Computed values

formula	symmetry	case	functional	remark	result
HfSnSe$_2$Te$_2$	-	two-dimensional crystal, biaxially strained in plane by +0.5%	MACE-MPA-0 (machine-learned potential)	-	E$_{strain}$ 0.434 meV atom⁻¹; avg. in-plane σ$_{2D}$ (tension > 0) 0.298 N/m
FeSi-type RuSi	P2$_1$3	biaxially strained by +1.5% in the (110) plane	PBE	-	E$_{strain}$ 7.207 meV atom⁻¹; average in-plane normal stress (+ tensile, − compressive) 5.693 GPa
CuGaAsBr	I2$_1$2$_1$2$_1$	uniaxial strain ∥ [100]: -2.25%	PW91	-	E$_{strain}$ 1.701 meV atom⁻¹; σ (uniaxial, tension positive) -0.684 GPa
TaSnS$_4$	-	two-dimensional crystal, biaxially strained in plane by +1.2%	PBE	doubtful	E$_{strain}$ 2.447 meV atom⁻¹
Zn$_2$SnGeO$_6$	R3	biaxially strained by -0.75% in the (10$\bar{1}$0) plane	PBEsol	-	E$_{strain}$ 1.315 meV atom⁻¹; average in-plane normal stress (+ tensile, − compressive) -2.531 GPa
Ce$_3$ZrO$_8$	C2/m	biaxially strained by -1.5% in the (100) plane	PET-OMat-S (machine-learned potential)	-	E$_{strain}$ 4.205 meV atom⁻¹; average in-plane normal stress (+ tensile, − compressive) -3.506 GPa
orthorhombic PdSi	-	biaxially strained by +1.5% in the (010) plane	PET-OMat-S (machine-learned potential)	-	E$_{strain}$ 2.388 meV atom⁻¹; average in-plane normal stress (+ tensile, − compressive) 1.604 GPa
Sn$_3$SiO$_8$	R$\bar{3}$	(0001)-plane biaxial strain: +1%, cell clamped out of plane	MACE-MPA-0 (machine-learned potential)	-	E$_{strain}$ 3.686 meV atom⁻¹; average in-plane normal stress (+ tensile, − compressive) 5.540 GPa